r²SCAN+rVV10 shifted to the HSE06 gap gives potassium gold iodide (K₄AuI₃) (space group Cmmm, #65) a refractive index for 589 nm light polarised parallel to the a-axis of 1.91, a real part of the refractive index for E ∥ b at 589 nm of 1.91 and a refractive index along the c axis at 589 nm of 1.92.
r²SCAN+U shifted to the HSE06 gap gives Cu2NiO4 (space group C2/c) a principal refractive index at 589 nm (axis inclined 9° to c) of 3.33, a refractive index at 589 nm for light polarized almost perpendicular to the bc plane of 3.74 and a n (λ = 589 nm, E at 3° to b) of 4.54.
r²SCAN shifted to the HSE06 gap predicts that SrCu(SeO₄)₂ (space group P1̄, #2) has a principal refractive index at 589 nm (axis inclined 42° to c) of 1.74, a n (λ = 589 nm, E at 55° to b) of 1.79 and an index of refraction at 589 nm along a principal axis tilted 15° from a of 1.82.
r²SCAN shifted to the HSE06 gap predicts that PrAgOSe (space group P4/nmm, #129) has a RI at 589 nm (polarization ⊥ c) of 2.88 and a refractive index along the c axis at 589 nm of 2.77.